DFT results

perovskite CaTiO3 with 1 Zn for Ti and 1 O vacancy in 8 formula units, lowest arrangement found, stress-free, space group P1, pseudocubic axes a ≤ b ≤ c by DFT-LDA (remark: not checked against measurements; includes local shifts around the defects) => average Ti polar off-centering along a 0.007 Å, mean Ti polar displacement ⟨u_b⟩ 0.039 Å, c component of the average Ti polar displacement 0.002 Å
rutile TiO2 with 1 Ga for Ti and 1 Sb for Ti in 16 formula units, lowest arrangement found, stress-free, space group Fmm2, the ideal rutile cell's axes a ≤ b by DFT-LDA (remark: not checked against measurements; undoped rutile TiO2 comes out much too soft; includes local shifts around the defects) => average Ti polar off-centering along a 0.000 Å, mean Ti polar displacement ⟨u_b⟩ 0.000 Å, c component of the average Ti polar displacement 0.008 Å
TiO2 rutile with mixed substitutional and interstitial B doping (3 Ti-site B and 1 B_i per 16 f.u.), most stable ordering identified (P1), optimized at zero stress, undistorted rutile axes labeled so that a ≤ b by GGA-PBEsol (remark: not checked against measurements; the rutile cell can't hold a distortion that may lower it; undoped rutile TiO2 comes out much too soft; includes local shifts around the defects) => average Ti polar off-centering along a 0.071 Å, mean Ti polar displacement ⟨u_b⟩ 0.034 Å, c component of the average Ti polar displacement 0.029 Å
a (001) superlattice of perovskite BaTiO3 and BaZrO3, 3 and 1 cation planes in turn, stress-free, space group Pmc21, pseudocubic axes a ≤ b by DFT-LDA (remark: not checked against measurements) => average Ti polar off-centering along a 0.128 Å, mean Ti polar displacement ⟨u_b⟩ 0.128 Å, c component of the average Ti polar displacement 0.000 Å